Computed values

We ran WC on TiTa2NbC4 in Cmmm and found that its density of states N(E) averaged over approximately EF ± 0.4 eV is 0.313 states/eV per atom.